Compound & Space group & System & Theory & Remark & Defect formation energy [eV] \\
\hline
ordered In₀.₆₂₅Ga₀.₃₇₅Te & No. 139 & neutral vacant tellurium site (next to 1 Ga and 5 In), 32-atom supercell, referenced to the pure elements & LDA & doubtful: it includes the strain energy of another functional's geometry & 1.90 \\
InB5N4As2 & Cm & neutral B vacancy (site 1 of 5), 36-atom cell, from the pure elements & r²SCAN & - & 0.82 \\
CaAu2 & Imma & neutral N interstitial, 24-atom cell, Ca-rich & HSE06 & doubtful: it includes the strain energy of another functional's geometry & 2.01 \\
ordered Cd₀.₅Zn₀.₅In₂O₄ & No. 12 & neutral vacant indium site (6-fold site), 28-atom supercell, referenced to the pure elements & r²SCAN & - & 9.10 \\